First-principles data

Within DFT (r2SCAN), the (100) surface of Hf2ZrO [Cmmm] is found to have a surface formation energy of 1.94 J/m2.